Compound	Symmetry	System	Functional	Remark	Result
monoclinic In2Ga4PAs5	Pm	-	DFT (PBE)	-	lattice constant a 7.195 Å; lattice constant b 4.139 Å; lattice constant c 10.13 Å
rhombohedral In2TeSe	R3m	-	PBEsol+D3(BJ)	doubtful: it includes the strain energy of another functional's geometry	formation energy -0.29 eV/atom
HfZrCrN3	P3m1	neutral N interstitial, 36-atom cell	DFT (r2SCAN)	-	density of states within about 0.4 eV of the Fermi level 0.233 states/eV per atom; spin polarisation near the Fermi level 6.07 %; net spin moment of the cell 0.774 μB; largest spin moment on one atom 2.291 μB
orthorhombic W3GeSi5	Fmm2	(100) facet, d_slab = 6.8 Å	DFT (PBE)	-	density of states within about 0.2 eV of the Fermi level 0.709 states/eV per atom
SnGeO4	Cmmm	-	DFT (PBEsol)	-	volume 10.8 Å³/atom
trigonal In2NP	P3m1	(11-20) facet, d_slab = 5.7 Å	PET-OMAD-S (machine-learned potential)	-	surface energy 0.65 J/m2
orthorhombic Ga3AsSb2	Imm2	-	DFT (PBEsol)	-	volume 26.5 Å³/atom
rhombohedral CdCl2	R-3m	freestanding sheet, 3 layers thick	PBE+D3	-	ionization energy 7.98 eV
Cu2WS4	-	freestanding sheet	MS2	-	calculated widest gap near the Fermi level 1.748 eV; calculated gap between filled and empty levels 1.748 eV
Zn3Si2GeCl18	-	sheet	HSE06@PBE	-	electron affinity 4.90 eV
rhombohedral GeSi3C3Sn	R3m	neutral Si vacancy defect (site 3 of 3), 32-site supercell, all Δμ = 0 relative to the elemental phases	DFT (PBEsol)	doubtful	formation energy -0.71 eV
trigonal MoSeTe	P-3m1	P on the Se site, on 1 of 8 sublattice sites	rev-vdW-DF2	-	lattice constant a 3.422 Å; lattice constant c 13.38 Å; mean distance from the doped site to its 3 nearest neighbours 2.411 Å; change in volume per atom -1.085 %